Computed values

When Au7Cu [Fm-3m, #225] is calculated with hybrid DFT (HSE06) (remark: doubtful: it includes the strain energy of another functional's geometry), the formation enthalpy is -0.01 eV per atom.
When Sn2SiS2Se4 [P3m1, #156] is calculated with rVV10, the formation enthalpy is -0.29 eV per atom.
We ran hybrid DFT (HSE06) on Y2ScIn2 [Immm, #71] (remark: doubtful: it includes the strain energy of another functional's geometry) and found that its formation enthalpy is -0.49 eV per atom.
We ran DFT (PBEsol) on Hf6NiPt [Pm-3] and found that its formation enthalpy is -0.29 eV per atom.
When VAu3Cu2 [P4/mmm, #123] is calculated with hybrid DFT (HSE06) (remark: not the ground state; doubtful), the formation enthalpy is -0.01 eV per atom.
We ran r2SCAN+SOC on CaYSn2 [P4/mmm, #123] and found that its formation enthalpy is -0.68 eV per atom.
We ran RPA@r2SCAN on Mg3BN3 [P4/mmm, #123] and found that its formation enthalpy is -0.97 eV per atom.
We ran DFT-LDA on Sc4GaAl3N8 [R3m, #160] (remark: doubtful: it includes the strain energy of another functional's geometry) and found that its formation enthalpy is -1.74 eV per atom.
When Y2BiO2 [I4/mmm, #139] is calculated with TM, the formation enthalpy is -2.80 eV per atom.
When Ru2NiAl3 [P4/mmm] is calculated with OFR2, the formation enthalpy is -0.68 eV per atom.
We ran r2SCAN+D4 on Rb4HCl2Br [P2/m, #10] and found that its formation enthalpy is -1.71 eV per atom.
When TaMoSi [Fmmm, #69] is calculated with DFT (PBEsol), the formation enthalpy is -0.46 eV per atom.